Computed values

crystal; case; theory; zero-point correction to the activation barrier (from the adsorbed state) [eV]; zero-point correction to the transition-state energy (relative to the separated reactants) [eV]; zero-point correction to the adsorption energy before reaction [eV]; zero-point correction to the reaction energy (from the separated reactants to the separated products) [eV]
α-cristobalite SiO2(101) with 4.9 single silanols per nm²; "reaction O-SiH(NMe2)2* + MeOH → O-SiH(NMe2)(OMe)* + HNMe2 (co-reactant's ligand exchange; following O-H* + SiH(NMe2)3 → O-SiH(NMe2)2* + HNMe2; the grafted Si is bonded to one O of the surface), 1.63 nm² cell"; r2SCAN+rVV10; 0.02; 0.04; 0.02; 0.04